Crystal & Space group & System & Functional & Remark & Result \\
\hline
Cs2MgCdAg2S4 & C222 & - & SevenNet-0+D3(BJ) (machine-learned potential) & without LO-TO splitting & highest-frequency Γ mode without LO–TO splitting 318 cm-1 \\
RuPd3Ge4 & Pm & - & WC & - & electronic density of states near the Fermi level (within about 0.2 eV) 0.364 states/eV per atom \\
Hg1 Mg3 Se2 Te2 & R3m & - & DFT-r2SCAN & - & density ρ 4.690 g/cc; average nearest-neighbor distance 2.661 Å; length of lattice vector a 4.415 Å; lattice constant c 43.20 Å; mean bond length between the Mg site and its 4 nearest neighbours 2.690 Å \\
Al1 Co2 Si1 & Fm-3m & AFM, alternating (001) planes & HSEsol & - & magnetic moment per atom 0.00 μB per atom \\
N1 O1 Ti6 & R-3 & - & SevenNet-l3i5 (machine-learned potential) & - & lowest zone-center optical phonon frequency (negative if imaginary) 118.9 cm-1 \\
F6 In1 Tl1 & R-3 & - & DFT-r2SCAN & doubtful: two programs disagree under PBEsol & Poisson's ratio (Hill) 0.230; longitudinal sound speed in the polycrystalline material 2.893 km s⁻¹ \\
C1 I2 La2 & P-3m1 & - & BEEF-vdW & - & K_0 23 GPa \\
C4Cl3CoO4Pb & R3 & - & rev-vdW-DF2 & - & average electron effective mass 2.13 m_e \\
Ca1 O8 P2 Ti1 & C2/m & - & DFT-r2SCAN & - & length of lattice vector a 7.984 Å; cell length b 5.230 Å; lattice constant c 7.006 Å; density ρ 3.156 g/cc; average nearest-neighbor distance 1.628 Å; angle β between the conventional lattice vectors a and c 91.73 ° \\
Ag1 Cd1 Ti4 & Pmmn & - & DFT-PBEsol & - & K_0 112 GPa \\
Ni1 V1 & Pm-3m & - & HSE12 & - & atomic volume 13.0 Å³/atom \\
S3 Sb3 Sc1 Te3 & Pm & - & HSE06+D3(BJ) & doubtful: it includes the strain energy of another functional's geometry & ΔE_f -0.59 eV per atom \\